Calculated properties

Mg3WRh4 [I4/mmm] was studied in r2SCAN, where its mean interband ε2 from 800 to 2500 nm equals 40.
Within r2SCAN, tetragonal GaRuCo₂C [P4/mmm] is found to have a mean interband ε2 from 800 to 2500 nm of 26.
Within r2SCAN, PrRhGe [Pnma] is found to have a mean interband ε2 from 800 to 2500 nm of 37.
Within r2SCAN, monoclinic PdTiSi [P2₁/m] is found to have a mean interband ε2 from 800 to 2500 nm of 31.
Within r2SCAN, tetragonal PdYB₄ [I4/mmm] is found to have a mean interband ε2 from 800 to 2500 nm of 31.
Fe6ZnInN2 [R-3m] was studied in r2SCAN, where its mean interband ε2 from 800 to 2500 nm equals 29.
tetragonal Al₂Y₂Ge₂C [I4/mmm] was studied in r2SCAN, where its mean interband ε2 from 800 to 2500 nm equals 22.
Within r2SCAN, monoclinic InRhLa [C2/m] is found to have a mean interband ε2 from 800 to 2500 nm of 30.
orthorhombic Rh₂YB₂ [Fddd] was studied in r2SCAN, where its mean interband ε2 from 800 to 2500 nm equals 21.
Within r²SCAN+rVV10, monoclinic PdTa₂Se₄S₂ [C2/m] is found to have a mean interband ε2 from 800 to 2500 nm of 4.9.
LaPdGa3Ge [I4mm] was studied in r2SCAN, where its mean interband ε2 from 800 to 2500 nm equals 39.
Within r2SCAN, HoPtSi [Pnma] is found to have a mean interband ε2 from 800 to 2500 nm of 22.
Within r2SCAN, hexagonal NiWP₂ [P6₃/mmc] is found to have a mean interband ε2 from 800 to 2500 nm of 25.
Within r2SCAN, rhombohedral Ta₃C [R3̄m] is found to have a mean interband ε2 from 800 to 2500 nm of 44.
hexagonal Ni₂FeLa [P6₃/mmc] was studied in r2SCAN, where its mean interband ε2 from 800 to 2500 nm equals 38.
tetragonal ordered Hf₀.₅Zr₀.₅Pd₂Zn [P4/mmm] was studied in r2SCAN, where its mean interband ε2 from 800 to 2500 nm equals 34.
Within r2SCAN, orthorhombic SnNb₆Sb [Amm2] is found to have a mean interband ε2 from 800 to 2500 nm of 50.
orthorhombic Ni₂CoTi₆ [Amm2] was studied in r2SCAN, where its mean interband ε2 from 800 to 2500 nm equals 40.
Within r2SCAN, monoclinic SnGaPd₆Sr₂ [C2/m] is found to have a mean interband ε2 from 800 to 2500 nm of 26.
orthorhombic AuRhNiSc [Pmmm] was studied in r2SCAN, where its mean interband ε2 from 800 to 2500 nm equals 23.
Within r2SCAN, tetragonal PtRhZr₄ [I422] is found to have a mean interband ε2 from 800 to 2500 nm of 51.
Hf4Fe5Al [P4/mmm] was studied in r2SCAN, where its mean interband ε2 from 800 to 2500 nm equals 33.
Sr2MgZn4Sn3 [P-4m2] was studied in r2SCAN, where its mean interband ε2 from 800 to 2500 nm equals 19.
monoclinic CuHfLaAs₃ [P2₁/m] was studied in r2SCAN, where its mean interband ε2 from 800 to 2500 nm equals 17.